compound & space group & functional & result \\
\hline
ZrTiTa2Mo6 & Amm2 & r2SCAN & DOS near EF (about ±0.2 eV) 0.832 states/eV per atom \\
YPtP & P-6m2 & mBEEF & DOS near EF (about ±0.2 eV) 0.349 states/eV per atom; average Fermi velocity 5.820 10⁵ m/s \\